Calculated properties

formula & space group & case & functional & result \\
\hline
hexagonal WMoS₂Te₂ & P6̄m2 & ε_biax = +4.5% in the (0001) plane & PET-OMat-S+D3(BJ) (machine-learned potential) & energy relative to the unstrained cell 50.20 meV/atom; mean in-plane stress, positive in tension 8.009 GPa \\
triclinic K₆FeSi₂O₈ & P1̄ & - & PBE+U & net magnetic moment 0.23 μB per atom \\